Calculated properties

ωB97M-V/SMD//B3LYP-D4 with no outer waters run on neutral complex [NbO(C2O4)(OH)(H2O)2] in water, distorted octahedral, singlet, ligand bound by 2 carboxyl O; ligand, in any protonation state: oxalate finished: lowest Wiberg bond order from Nb to the ligand's carboxyl O = 0.46, highest Wiberg bond order from Nb to the ligand's carboxyl O = 0.56, Wiberg bond order from Nb to oxo = 1.92, Wiberg bond order from Nb to hydroxide = 0.94, lowest Wiberg bond order from Nb to water = 0.21, highest Wiberg bond order from Nb to water = 0.38